Calculated properties

At the ωB97M(2)//PBE0-D3(BJ) level, the gas-phase reaction ZnCl2 + NH3 → ZnCl(NH2) + HCl (remark: not checked against measurements) shows a reaction enthalpy at 298 K of 99.1 kJ/mol.
According to rev-vdW-DF2//PBE0-D3(BJ), the gas-phase reaction Al(CH3CH(CH2)CH3)2(acac) → Al(CH3CH(CH2)CH3)(acac)(CH3) + CH3CHCH2 (acac: acetylacetonate) (remark: not checked against measurements) has a reaction enthalpy at 298 K of 74.1 kJ/mol.
According to ωB97M(2)//PBE0-D3(BJ), the gas-phase reaction cyclo[CH(CH2CH3)CH2CH2CH2CH2] → cyclo[CH(CH2)CH2CH2CH2CH2] + CH3 (remark: not checked against measurements) has a reaction enthalpy at 298 K of 379.1 kJ/mol.
At the optB88-vdW//PBE0-D3(BJ) level, the gas-phase reaction Ir(acac)(cod) → Ir(CH3)(cod) + CH3C(O)CHCO (acac: acetylacetonate, cod: 1,5-cyclooctadiene) (remark: not checked against measurements) shows a reaction enthalpy at 298 K of 297.3 kJ/mol.
At the PBE0-D3(BJ) level, the gas-phase reaction Hf(NEtMe)(OMe)3 → HfH(OMe)3 + MeN=CHMe (remark: not checked against measurements) shows a reaction enthalpy at 298 K of 173.2 kJ/mol and a reaction entropy at 298 K and 1 bar of 160 J/(mol K).
At the CCSD(T)//PBE0-D3(BJ) level, the gas-phase reaction cyclo[CH(CH3)CH2CH2CH2CH2] → cyclo[C(CH3)CH2CH2CH2CH2] + H (remark: not checked against measurements) shows a reaction enthalpy at 298 K of 396.7 kJ/mol.
According to ωB97M(2)//PBE0-D3(BJ), the gas-phase reaction Al(iPr)3 + NH3 → Al(iPr)2(NH2) + C3H8 (remark: not checked against measurements) has a reaction enthalpy at 298 K of -120.4 kJ/mol.
According to ωB97M-V//PBE0-D3(BJ), the gas-phase reaction Co(acac)2 + NH3 → Co(NH2)(acac) + Hacac (acac: acetylacetonato) (remark: not checked against measurements) has a reaction enthalpy at 298 K of 156.1 kJ/mol, a Gibbs energy of reaction at 298 K and 1 bar of 136 kJ/mol, a Gibbs energy of reaction at 500 K and 1 bar of 122 kJ/mol and a Gibbs energy of reaction at 700 K and 1 bar of 107 kJ/mol.
At the r2SCAN-D4//ωB97X-D3(BJ) level, the addition channel of the gas-phase WO₂Cl₂ + NH₃ reaction leading to WO(NH₂)(OH)Cl₂ (remark: not checked against measurements) shows a reaction enthalpy at 298 K of -11.1 kJ/mol.
At the CCSD(T)//ωB97X-D3(BJ) level, the gas-phase reaction HfCl4 + SiH3OH → Hf(OSiH3)Cl3 + HCl (second reactant: a molecular model of a lone silanol, in its smallest model; surface modeled: silica) (remark: not checked against measurements) shows a reaction enthalpy at 298 K of -18.4 kJ/mol.
At the PBE0-D3(BJ)//ωB97X-D3(BJ) level, the gas-phase silylation Ti(N(CH3)2)2Cl2 + SiH4 → Ti(N(CH3)2)2(SiH3)Cl + HCl (remark: not checked against measurements) shows a reaction enthalpy at 298 K of 169.6 kJ/mol.
According to ωB97M-V//ωB97X-D3(BJ), the vapor-phase oxidative addition (OA) step Co(CO)₃ + CH₃CH₂I → Co(C₂H₅)I(CO)₃ (remark: this method missed its lab check on transition metals' reaction enthalpies; the path may end in a higher isomer of the product) has a reaction enthalpy at 298 K of -87.3 kJ/mol, a Gibbs energy of reaction at 100 °C and 1 bar of -26.0 kJ/mol, a Gibbs energy of reaction at 200 °C and 1 bar of -8.7 kJ/mol, a Gibbs energy of reaction at 300 °C and 1 bar of 8.6 kJ/mol and a Gibbs energy of reaction at 400 °C and 1 bar of 25.9 kJ/mol.
According to CCSD(T)//PBE0-D3(BJ), the gas-phase reaction BH2(OtBu) → BH + tBuOH (remark: not checked against measurements) has a reaction enthalpy at 298 K of 475.9 kJ/mol.
At the ωB97M(2)//PBE0-D3(BJ) level, the gas-phase reaction SnMe3(NHMe) → SnHMe3 + HN=CH2 (remark: not checked against measurements) shows a reaction enthalpy at 298 K of 104.7 kJ/mol.
According to r2SCAN-D4//ωB97X-D3(BJ), the gas-phase oxidative addition of SiH₄ to Rh(acac)(CO) to give RhH(SiH₃)(acac)(CO) (acac: acetylacetonate) (remark: the same calculation in ωB97M-V missed its lab check on transition metals' reaction enthalpies; the bond is only partly broken in the product) has a reaction enthalpy at 298 K of -181.9 kJ/mol.
At the PBE0-D3(BJ)//ωB97X-D3(BJ) level, the reaction of HfF₄ with CH₃OH to form Hf(CH₃O)F₃ and HF in the gas phase (remark: the same calculation in ωB97M-V missed its lab check on transition metals' reaction enthalpies) shows a reaction enthalpy at 298 K of 28.5 kJ/mol.